Computed values

ZrAu2Al (P63/mmc) (-2.4% biaxial strain in the (0001) plane) was studied in SOGGA, where its calculated band gap equals 0.00 eV.

the Fe-Co-Pt-Ni compound Fe2Co3Pt2Ni (Pmm2) was studied in DFT-PBEsol, where its calculated band gap equals 0.00 eV.

magnesium vanadium oxide (MgV2O5) (Cmcm) (sheared by +1.12% between the [001] and [100] axes) was studied in GW (G0W0 from r²SCAN), where its calculated band gap equals 3.15 eV.

copper nickel oxide (CuNiO2) (R-3m) (in the unit cell of CuFeO2) was studied in DFT-HSE06 (remark: doubtful: a control may not isolate what it is meant to, or may not be quite as described), where its calculated band gap equals 0.00 eV. Measurements on CuNiO2 (phase not stated) find a band gap of 2.4 eV (sol-gel film, grain size 115 nm).

Within DFT-HSE06, InTeO3H (P-1) is found to have a calculated band gap of 2.96 eV.

WMoSSe2Te (P3m1) (-1% biaxial strain in the (0001) plane) was studied in r²SCAN+D3(BJ), where its calculated band gap equals 0.00 eV.

Within HSE03, Pt5Al3 (Pbam) is found to have a calculated band gap of 0.00 eV.

Within DFT-HSE06, RaCrS2 (P4/nmm) (+1.5% biaxial strain in the (001) plane) (remark: doubtful) is found to have a calculated band gap of 0.83 eV.

tin platinum selenide (Sn2PtSe6) (C2/m) ((001) biaxial strain, ε = +1%) was studied in MGGAC, where its calculated band gap equals 1.07 eV.

Within DFT-HSE06, MgY2SiN4 (I-42m) is found to have a calculated band gap of 2.37 eV.

barium palladium antimonide (BaPd2Sb2) (I4/mmm) (uniaxially strained by +1.2% along [100]) was studied in MS-B86bl, where its calculated band gap equals 0.00 eV.

Within DFT-r2SCAN, hafnium titanium oxide (HfTi3O8) (Cm) ((100) biaxial strain, ε = -2%) is found to have a calculated band gap of 2.90 eV.

Within DFT (LDA), strontium zirconium platinum antimonide (Sr2ZrPt3Sb4) (P-4m2) is found to have a calculated band gap of 0.00 eV.

C24H18N6 (P-1) was studied in HSEsol, where its calculated band gap equals 0.45 eV.

the Zr-W-Ni compound Zr2W3Ni (C2) (under 8 GPa pressure) was studied in SCAN+rVV10, where its calculated band gap equals 0.00 eV.

auric chloride (AuCl3) (P21/c) (under 4 GPa pressure) was studied in rev-vdW-DF2, where its calculated band gap equals 0.99 eV.

cesium mercury gallium telluride (CsHg2GaTe4) (I222) (in the unit cell of CsHg2InTe4) was studied in DFT-HSE06, where its calculated band gap equals 2.11 eV.

La2YBiO4Te2 (Amm2) (-3% axial strain along [010] at fixed cross-section) was studied in DFT-r2SCAN, where its calculated band gap equals 1.50 eV.

Within DFT-HSE06, In5GaP4Sb2 (Pmm2) ((010) biaxial strain, ε = +0.8%) is found to have a calculated band gap of 0.46 eV.

Within HISS, carbon dioxide-III (under 2 GPa pressure) is found to have a calculated band gap of 9.52 eV.

Within DFT-PBEsol, beta′-CuZn ((111) biaxial strain, ε = +0.75%) is found to have a calculated band gap of 0.00 eV. In the lab, unstrained CuZn (Pm-3m) shows a band gap of 0 eV (metallic, no gap).

Within HSE06@PBE, lead bismuth oxide (PbBi2O6) (P-31m) (under 7.5 GPa pressure) is found to have a calculated band gap of 0.69 eV. When PbBi2O6 (PbSb2O6 type, P-31m) at ambient pressure is measured, the band gap is 1.92 eV.

Within DFT-HSE06, Rb2Al2Se3S (Pm) is found to have a calculated band gap of 3.78 eV.

Within optB88-vdW, hafnium zirconium tantalum sulfide (Hf2ZrTaS8) (P3m1) (under 8 GPa pressure) is found to have a calculated band gap of 0.00 eV.